[HSEsol] stannite SnZnCu2S4: hole eff. mass (directional harmonic avg.) = 0.377 m_e
[DFT (r2SCAN)] FePSe [P21/c]: atomic volume = 14.4 Å3/atom